First-principles data

Task: estimate the DFT (LDA) result for rutile TiO2 ((111) film strained 50% of the way to the lattice of IrO2, space group C2/m, the ideal rutile cell's axes a ≤ b, single domain at 0 K and fixed strain) (remark: the same calculation in r2SCAN+rVV10 missed its lab check; its symmetry isn't settled; undoped rutile TiO2 comes out much too soft).
Answer: smallest principal component of the static permittivity tensor 109, second-largest principal static dielectric constant 245 and static dielectric constant εs (largest principal component) 489